Simulation summary

[r2SCAN] LiMoO₂ in F-43m, cubic: net spin moment = 0.00 μ_B/atom